First-principles data

- Ta2NbC3 in C2/m: PET-OMat-S (machine-learned potential) ΔHf -0.6 eV per atom
- Sb3N5 in Cmcm: PBE (remark: doubtful: it includes the strain energy of another functional's geometry) ΔHf 0.7 eV per atom